ZnCdGe<sub>2</sub>Sb<sub>4</sub> [I-4, no. 82], with the lattice vectors of CdZnSn<sub>2</sub>Sb<sub>4</sub> by HSE06 → calculated bandgap 0.0 eV